Calculated properties

Formula & Symmetry & Theory & Result \\
\hline
rhombohedral LiYS₂ & R3̄m, no. 166 & r2SCAN+rVV10 & density 3.30 g/cc; energy above the convex hull of competing phases -51 meV atom⁻¹; atomisation energy per atom 5.17 eV per atom \\
perovskite DyVO₃ & - & r2SCAN+U & density 7.77 g/cc; energy above the convex hull of competing phases -59 meV atom⁻¹ \\
hexagonal Zr₅GeSb₃ & P6₃/mcm, no. 193 & r2SCAN & density 7.78 g/cc; energy above the convex hull of competing phases -21 meV atom⁻¹; atomisation energy per atom 5.33 eV per atom; total DOS at the Fermi energy 0.49 per eV per atom \\
trigonal Mg₅CdS₆ & P31m, no. 157 & r2SCAN & density 2.55 g/cc; energy above the convex hull of competing phases 19 meV atom⁻¹; atomisation energy per atom 3.79 eV per atom \\